According to r2SCAN, AgCu4Th [F-43m, #216] has an E_form of -0.17 eV/atom.

According to r²SCAN+U, TiNi2O4 [Fd-3m, #227] has a maximum on-site magnetic moment of 1.69 Bohr magnetons, a spontaneous magnetization of 0.64 T and an energy change from FM to the most stable non-FM ordering of 1 meV per magnetic atom.

According to HSEsol, Cs12Hg12GaSb11Se36 [Cm] has a calculated E_gap with SO coupling of 1.62 eV, a density of 6.02 g/cm3 and a formation energy with respect to competing phases of 47 meV atom⁻¹.

In the lab, HfTe5 (Cmcm) shows a density of 6.858 g/cm³ (X-ray lattice constants). According to r²SCAN+rVV10, HfTe5 [Cmcm, #63] has a density of 6.72 g/cm3, a formation energy with respect to competing phases of -13 meV atom⁻¹, a cohesive energy of 3.70 eV/atom and a DOS(EF) of 0.04 per eV per atom.

At the r2SCAN level, OsLuB2 [Pnma, #62] shows a cell volume per atom of 11.9 Å3/atom.

At the r²SCANh level, PbZn7Mg8Si16As32 [I-4, #82] (spin polarisation off) shows an E_form of -0.33 eV/atom.

At the an optimally tuned hybrid (PBE-based) level, CaSrSi [Pnma, #62] shows a tuned short-range exact-exchange mixing parameter of 14.8 % and a WF spread Ω for the orbital used to tune the hybrid of 5.16 Å².

At the derived from HSE06, and from the study of self-trapping (r²SCAN, with the carrier's self-interaction removed), with any spin-orbit correction level, CuSr2O2Br [R-3m, #166] shows a calculated Eg (incl. any SOC shift) − STH level depth of 3.05 eV.